r2SCAN+rVV10 gives antipolar orthorhombic (Pbca) HfO2 with N on 3.12% of the anion sites and F on 3.12% of the anion sites (Hf32O60N2F2 supercell, zero stress) (remark: not checked against measurements) a shortest edge of the pseudocubic cell of 5.001 Å, a middle edge of the pseudocubic cell of 5.065 Å and a longest edge of the pseudocubic cell of 5.220 Å.
r2SCAN ΔSCF on r2SCAN+rVV10 geometries predicts that a surface N atom (bonded to 2 H and 2 Si; donating 2 H bonds to O; 1.3 Å below the adsorbate-free surface's top heavy atom) beside intact adsorbed AlMe2Cl on β-Si3N4 (0001) with surface densities of 6.0 nm⁻² for OH and 6.0 nm⁻² for NH (adsorbate coverage of 0.67 per nm²) (remark: its lab check passed, but had no case like this; the surface is metastable, as it has a lower form; a bond of the surface opens) has a core-level N 1s binding energy (from the vacuum level of the adsorbate-free surface, calibrated to one measured line) of 405.34 eV, a core-level N 1s binding-energy shift (relative to the substrate's own line) of 2.51 eV, an initial-state part of the N 1s shift (relative to the substrate's own line) of 1.87 eV and a final-state (screening) part of the N 1s shift (relative to the substrate's own line) of 0.64 eV.
PBEsol on r2SCAN+rVV10 geometries predicts that a polar o-phase (Pca21) ZrO2 (001) film with 6 layers of metal ions and vacuum on both sides (1 Sn_Zr per 1×2 surface cell (53 Å²) in cation layer 1 from the P+ surface, 2 × (OH⁻ on P+, H⁺ on P−) adsorbed per cell, polar axis ∥ [001]) (remark: not checked against measurements; sensitive to the arrangement of H) has a change on doping in the vacuum-level step (polarization's positive face minus polarization's negative face) of 0.02 eV.
HISS + one-dimensional multiphonon theory with HSE06 coupling predicts that the magnesium–vacancy complex (Mg_{Hf}–V_{O}) in hafnium zirconate (HfZrO4) in Pc (O site, 2 Hf + 1 Zr neighbours at a mean 2.11 Å, net moment 1 μB at charge +1 and 0 μB at charge 0) (remark: one charge is never the lowest (negative U); the host also self-traps holes; near or past the s-wave limit, so it only shows fast capture; such values missed their lab check badly, and real capture can be far faster) has a direct multiphonon capture cross-section at 300 K (hole capture at charge 0) of 2.1e-14 cm².
RPBE//rev-vdW-DF2 gives the reaction Al(CH3CH(CH2)CH3)2(EtCp)* → Al(CH3CH(CH2)CH3)(EtCp)* + CH3CH(CH2)CH3* on Al-terminated Ni2Al3(10-11) (remark: this method puts whole depositions too far uphill; an adsorbate's ring lies on the surface, and has nearly left its metal) a reaction energy (each species adsorbed separately) of -0.57 eV.
r2SCAN gives interstitial cobalt (Co_{i}) in titanium monosilicide (TiSi) in Pnma (remark: not checked against measurements) a solution energy (against bulk Co) of 1.73 eV.
r2SCAN gives the magnesium–hydrogen complex (Mg_{B}–H_{i}) in zincblende boron nitride (charge -2, Cs symmetry, atom: the defect's H, with 1 B and 1 Mg as neighbours) a bond angle B-H-Mg of 110 degrees.
PW6B95-D3(BJ)//ωB97X-D3(BJ) predicts that the reactant complex of the gas-phase reaction Hf(MeCp)2(CH3)2 + HOSiH2OSiH2OH → Hf(OSiH2OSiH2OH)(MeCp)2(CH3) + CH4 (singlet; path: direct proton transfer from the second OH; second reactant: a molecular model of a pair of neighbouring silanols; surface modeled: silica) (remark: not checked against measurements) has an enthalpy at 298 K relative to the separated reactants of -35.1 kJ/mol.
DD-PBE0 on HSE06 geometries predicts that the calcium–hafnium complex (Ca_{Al}–Hf_{Al}) in α-aluminum(III) oxide (charge +2, spin 1, about C1 symmetry, nucleus: Ca with 6 O at 2.06 to 2.38 Å, part of the defect, 4.13 Å from the atom with the most spin) has a quadrupole coupling eQVzz/h of ⁴³Ca of 4.62 MHz and a net spin on the atom (in its Voronoi cell) of 0.029 electrons.
RPBE//rev-vdW-DF2 predicts that the SiH2Cl2* → SiHCl2* + H* step on a CoSi(100) slab with Co/Si termination and 3.2 Me-amd per nm² already adsorbed (1.56 nm² cell, Me-amd: N,N'-dimethylacetamidinate) (remark: the layer has a lower arrangement that the search missed; only an estimate, as no saddle converged; it binds differently on the clean surface; the clean surface's cell may differ in width) has an energy of the transition state less that on the clean surface, both relative to the gas of 1.78 eV.
TASK on r2SCAN geometries gives 4H-SiC (P63mc) with O on 1.56% of the Si sites (7.6×10²⁰ cm⁻³) (periodic array of neutral dopants, site beside 4 C (hexagonal), at the undoped r2SCAN lattice, site symmetry m, no spin-orbit coupling) (remark: not checked against measurements; another form is close in energy, and other methods may prefer it) a band velocity relative to the undoped band's (corrected for the array's band folding, conduction band, at the level that one electron per dopant would reach) of 0.97, a spectral weight kept by the unfolded band (conduction band, at the level that one electron per dopant would reach) of 86 %, a share of the band on O (conduction band, at the level that one electron per dopant would reach) of 1.7 % and a share of the band on the replaced atom before doping (conduction band, at the level that one electron per dopant would reach) of 1.1 %.
rev-vdW-DF2 on r2SCAN+rVV10 geometries gives one N2 molecule on free-standing pristine graphene (remark: r2SCAN+rVV10 missed its lab check on the few such cases measured; bonds of the sheet break open; the gas bonds to the opening on its way, and may stay there; partly strain, at r2SCAN+rVV10's lattice constant) an energy relative to the free gas (at the transition state for passing through) of 7.26 eV and a barrier to pass through the sheet from its physisorption well of 7.37 eV.
r2SCAN+rVV10 predicts that the etch reaction PdCl2(s) + THF(g) → PdCl2(THF)(g) of bulk PdCl2 crystal in Pnnm has an overall reaction energy per atom removed of 1.68 eV.
DD-r2SCAN gives interstitial H next to interstitial O in bixbyite In2O3 in Ia-3 (net spin 0 μB at charge +1 and 1 μB at charge 0, in a metastable form at charge +1) (remark: one charge is never the lowest (negative U)) a mass-weighted displacement ΔQ between the charge states (+1/0) of 6.85 amu^½ Å and a largest displacement of an atom between the charge states (+1/0) of 1.18 Å.
r2SCAN predicts that an O atom (bonded to 2 Ga and 1 Zn; to 2 Ga and 2 Zn without the defect; 3.59 Å from the defect) at an O vacancy with one H 2.5 Å away (charge -1; as H on metal; the missing O was bonded to 2 Ga and 2 Zn; the metals nearest to the vacant site are Zn at 1.6 Å, Ga at 2.1 Å, Ga at 2.2 Å, Zn at 2.4 Å and Ga at 3.6 Å) in amorphous ternary oxide containing gallium and zinc in a mole ratio of 2 to 1 (remark: such values missed their lab check; a learned potential made the glass; metals trap two of the electrons) has a quadrupole coupling C_Q of ¹⁷O of -2.54 MHz and a field-gradient asymmetry η of 0.50.
HSE06 on r2SCAN geometries gives an O atom (bonded to 3 In and 1 Zn; 2.97 Å from the defect) at interstitial H (charge -1; as a hydroxyl; nearest metals In at 2.4 Å, In at 2.5 Å, In at 2.6 Å, Zn at 2.6 Å and In at 2.9 Å) in amorphous In-Zn oxide (In:Zn = 2:1) (remark: such values missed their lab check; a learned potential made the glass; the structure isn't a minimum in HSE06; it may ionize in a larger cell; metals trap two of the electrons, and in HSE06 such forms are almost never as stable as charge +1; includes a lasting rearrangement of the glass; the sign means little, as η is near 1) a quadrupole coupling C_Q of ¹⁷O of 1.79 MHz.
HSE06 predicts that Lu on Hf's site next to a vacancy of O in monoclinic HfO2 in P21/c (in its lowest form at each charge) (remark: its two charges lie on unlike sites or axes; not checked against measurements) has a transition level above valence band (+1/0) of 3.91 eV, a pressure coefficient of the transition level's height above the valence band (+1/0) of -6 meV/GPa and a pressure coefficient of the transition level's depth below the conduction band (+1/0) of 7 meV/GPa.
HSE06 on r2SCAN geometries gives a Ga atom (bonded to 5 O; 2.98 Å from the defect) at interstitial H (charge +1; as a hydroxyl; nearest metals Ga at 2.3 Å, Ga at 2.5 Å, Ga at 2.6 Å, In at 2.8 Å and In at 2.9 Å) in amorphous In-Ga oxide (In:Ga = 1:2) (remark: such values missed their lab check; a learned potential made the glass) a quadrupole coupling C_Q of ⁷¹Ga of 15.2 MHz.
r2SCAN-D4//ωB97X-D3(BJ) gives the gas-phase ligand exchange TiCpCl3 + AlCl3 → TiCl4 + AlCpCl2 (remark: not checked against measurements) an activation enthalpy at 298 K (from separated reactants, singlet path) of 69.5 kJ/mol.
r2SCAN with semicore states gives an O atom (bonded to 2 Ga and 1 Zn at 1.84 to 1.95 Å) (the higher in coupling of 2 such) in amorphous In-Ga-Zn oxide (In:Ga:Zn = 1:3:6) (defect-free, quenched sample 8) (remark: such values missed their lab check; a learned potential made the glass) a quadrupole coupling C_Q of ¹⁷O of 4.67 MHz.
r2SCAN ΔSCF on r2SCAN+rVV10 geometries gives an S atom (in CH3S; bonded to C, and to 3 Rh of the surface) of reacted MeSH (split into CH3S (on Rh) and H (on Rh)) on bare Rh(111) surface (adsorbate coverage of 1.01 per nm²) (remark: not checked against measurements; other products may be lower) a core-level S 2p3/2 binding-energy shift (relative to S bonded to H and C in gaseous MeSH, after adding the adsorbate-free surface's work function) of -1.37 eV, an initial-state part of the S 2p3/2 shift (relative to S bonded to H and C in gaseous MeSH, after adding the adsorbate-free surface's work function) of 2.75 eV and a final-state (screening) part of the S 2p3/2 shift (relative to S bonded to H and C in gaseous MeSH, after adding the adsorbate-free surface's work function) of -4.12 eV.
rev-vdW-DF2 predicts that the reaction Sc(acac)3* → Sc(CH3C(O)CHC(CH2)O)(acac)2* + H* on Al/Sc-terminated Al3Sc(111) precovered with 3.4 C2H5 per nm² (2.03 nm² cell, acac: acetylacetonate) (remark: this method missed its lab check on clean surfaces' barriers; any barrier to entering the layer is left out) has an energy of the transition state relative to the gas-phase reactant of -0.35 eV.
LAK on r2SCAN geometries gives a Zn atom (bonded to 4 O; 3.44 Å from the defect) (the higher in coupling of 2 such) at an O vacancy holding two H (charge +2; as one H on metal and a hydroxyl; the missing O was bonded to 2 Ga and 1 Zn; nearest metals Zn at 1.7 Å, Ga at 1.8 Å, Ga at 3.0 Å, Ga at 3.1 Å and Ga at 3.6 Å) in amorphous ternary oxide containing gallium and zinc in a mole ratio of 1 to 1 (remark: such values missed their lab check; a learned potential made the glass; includes a lasting rearrangement of the glass) a quadrupole coupling C_Q of ⁶⁷Zn of 23.2 MHz.
RPBE predicts that a H monomer on W(211) (remark: the same calculation in r2SCAN+rVV10 missed its lab check on barriers) has a hopping diffusion barrier in the easiest direction of 0.671 eV and a hopping diffusion barrier in the second easiest direction of 0.802 eV.
r2SCAN predicts that Pd-doped Σ13 (510)[001] symmetric tilt grain boundary in fcc Cu (replacing Cu at the most compressed boundary site, coverage of one solute atom per 0.98 nm²) (remark: this method missed its lab check) has a segregation energy from a substitutional site in bulk Cu (negative if bound) of 0.44 eV.
HSE06 ΔSCF on r2SCAN+rVV10 geometries gives a surface Si atom (bonded to 3 Si, and to O of the adsorbate; 3.0 Å below the adsorbate-free surface's top heavy atom; one of 2 alike) beside reacted RuO4 (split into ClO2Ru (with Cl from the slab, on Si) and 2 × O (on Si)) on Cl-terminated Si(111) (one Cl per top-layer Si atom) (adsorbate coverage of 0.87 per nm²) (remark: its lab check passed, but had no case like this; other products may be lower) a core-level Si 2p3/2 binding energy (from the vacuum level of the adsorbate-free surface, calibrated to one measured line) of 105.71 eV and a core-level Si 2p3/2 binding-energy shift (relative to the substrate's own line) of 0.48 eV.
r2SCAN on r2SCAN+rVV10 geometries gives a C atom (in CF; bonded to F, and to 2 Si and 2 Ti of the surface) of reacted CF2 (split into CF (on Si and Ti) and F (on Ti)) on bare C54-TiSi2(001) (coverage 0.64 per nm²) (remark: the thin slab distorts; the surface is metastable, as it has a lower form; other products may be lower) a Bader charge of C (ground state) of -1.28 e, a Bader charge of C (with the core hole, counting its charge) of -1.28 e and an adsorbate's gain of Bader electrons with the core hole (which overstates the charge transfer) of 0.73.
r2SCAN+rVV10 predicts that polar orthorhombic (Pca21) Hf0.5Zr0.5O2 with Sc on 9.38% of the cation sites and V on 9.38% of the cation sites (stress-free, one quasi-random Hf13Zr13Sc3V3O64 cell, single domain, axis 1 the long one and 3 along the polarization as counted from fluorite) (remark: not checked against measurements; uncertain, as one strain is very soft; functionals disagree widely) has a piezoelectric constant d33 of -2.9 pm/V.
r2SCAN+rVV10 gives a surface Ti atom (bonded to 5 N, and to Cl of the adsorbate; 0.1 Å above the adsorbate-free surface's top heavy atom) beside the adsorbed product of the step TaCl5 → TaCl4* + Cl* on TiN(100) (clean surface) (adsorbate coverage of 0.86 per nm²) (remark: the product may have lower forms) a shortest bond length Ti-N of 2.11 Å, a longest bond length Ti-N of 2.20 Å and a bond length Ti-Cl (to the adsorbate) of 2.34 Å.
LAK on r2SCAN geometries gives a Ga atom (bonded to 6 O at 1.96 to 2.07 Å) in amorphous In-Ga-Zn-O (In:Ga:Zn = 1:4:1) (non-defective cell, melt-quench realization 5) (remark: such values missed their lab check; a learned potential made the glass; the sign means little, as η is near 1) a quadrupole coupling C_Q of ⁷¹Ga of -8.4 MHz.
PBEsol on r2SCAN geometries gives titanium diffusing by the vacancy mechanism in vanadium aluminium carbide (V2AlC) in P63/mmc (substitutional on the Al site, paired with V_Al) (remark: the same calculation in r2SCAN missed its lab check) an activation energy of diffusion at a fixed vacancy concentration of 1.03 eV.
optB88-vdW//rev-vdW-DF2 gives the reaction Ni(Me-amd)* → Ni(CH3NC(CH3)NCH2)* + H* on Al-terminated NiAl(100) (Me-amd: N,N'-dimethylacetamidinate) (remark: the same calculation in rev-vdW-DF2 missed its lab check; the barrier may be too low, as DFT didn't follow the whole path) an activation barrier from the adsorbed reactant of 0.67 eV.